Calculated properties

r2SCAN+rVV10 run on pristine CoSi2(111) terminated by a complete Si–Co–Si triple layer, surface Co atom (bonded to 7 Si, and to Ti of the adsorbate; 0.5 Å below the adsorbate-free surface's top heavy atom) beside intact adsorbed TiBr4, areal coverage of 0.91 per square nanometer (remark: partly dissociated, with a bond stretched by over 18%; at best metastable, as a reacted form is lower) finished: shortest Co-Si bond distance = 2.20 Å, Co-Si bond length (max) = 2.45 Å, Co–Ti bond length to the adsorbate = 2.38 Å